At the r²SCAN level, Al6Rh2IrCo2Ru [Fmm2] shows a density of 8.537 g/cm³, a mean distance to the nearest neighbour of 2.510 Å, a lattice constant a of 5.870 Å, a lattice constant b of 11.74 Å and a lattice constant c of 17.59 Å. At the CHGNet 0.3.0 (machine-learned potential) level, Fe13Ge3 [Pm-3m] (+0.75% axial strain in the [110] direction) shows an energy relative to the unstrained cell of -0.365 meV/atom and a uniaxial stress, positive in tension of -0.911 GPa. According to GGA-PBEsol, Al3Ru [P6_3/mmc] ((11-20) in-plane biaxial strain of -1%) has a volume of 15.0 Å³/atom. At the LDA level, PbP2O6F2 [P-3] shows a calculated band gap of 2.53 eV. According to HSEsol, RuCoCu2Al2 [Fmm2] has a calculated band gap of 0.00 eV. At the HSE level, In3Al2Sb3As2 [Cm] (-2% biaxial strain in the (001) plane) shows a volume of 29.0 Å³/atom. According to DD-PBE0, argyrodite Li6PO5Br (+1.5% biaxial strain in (001), no Poisson relaxation) has a calculated band gap of 8.52 eV. According to rVV10, C6H12Se2 [P-1] (P = 2 GPa) has a mean electron effective mass of 2.24 m_e.